Within r2SCAN+rVV10, ordered LiIn0.5Ga0.5SiTeSe3 [P1] is found to have a density of 4.47 g/cm³, an energy above competing phases of 24 meV/atom and a cohesive energy of 3.55 eV/atom. Ca4ScSn3 [I4/mcm] was studied in r²SCAN, where its density equals 3.99 g/cm³, its energy above competing phases equals -10 meV/atom, its cohesive energy equals 3.55 eV/atom and its states at Fermi level equals 0.18 per eV per atom. TaNbAu2 [P4mm] was studied in r²SCAN, where its density equals 15.70 g/cm³, its energy above competing phases equals 70 meV/atom, its cohesive energy equals 5.41 eV/atom and its states at Fermi level equals 0.75 per eV per atom. Within r2SCAN+rVV10, PbHg26Cd6Se32 [P-43m] is found to have a density of 7.54 g/cm³, an energy above competing phases of 71 meV/atom, a cohesive energy of 2.08 eV/atom and a states at Fermi level of 0.05 per eV per atom. SrMgB2O5 [P21/c] was studied in r²SCAN, where its density equals 3.66 g/cm³, its energy above competing phases equals 3 meV/atom and its cohesive energy equals 6.27 eV/atom. Within r²SCAN, MgPd5Si [P4/mmm] is found to have a density of 9.09 g/cm³, an energy above competing phases of -1 meV/atom, a cohesive energy of 4.44 eV/atom and a states at Fermi level of 0.31 per eV per atom. Within r2SCAN+rVV10, Y7Bi3Te6 [P-31m] is found to have a density of 6.26 g/cm³, an energy above competing phases of 8 meV/atom, a cohesive energy of 4.79 eV/atom and a states at Fermi level of 0.02 per eV per atom. Within r²SCAN, Y3InAs4 [Pm-3m] is found to have a density of 5.74 g/cm³, an energy above competing phases of 126 meV/atom, a cohesive energy of 4.61 eV/atom and a states at Fermi level of 0.20 per eV per atom. Within r²SCAN, dimorphite (As4S3) [Pnma] is found to have a density of 3.28 g/cm³, an energy above competing phases of 6 meV/atom and a cohesive energy of 3.04 eV/atom. When it is measured, the density is 3.6 g/cm³ (dimorphite II). KZr6AlSi9Te2 [P-4m2] was studied in r2SCAN+rVV10, where its density equals 5.09 g/cm³, its energy above competing phases equals 49 meV/atom, its cohesive energy equals 5.47 eV/atom and its states at Fermi level equals 0.21 per eV per atom. Within HSE, Ba16Sr7HgU8O48 [I4/mmm] is found to have a density of 6.72 g/cm³ and an energy above competing phases of 80 meV/atom. Within r²SCAN, NaCa14B5N15 [P4/m] is found to have a density of 2.77 g/cm³, an energy above competing phases of 34 meV/atom, a cohesive energy of 4.99 eV/atom and a states at Fermi level of 0.09 per eV per atom.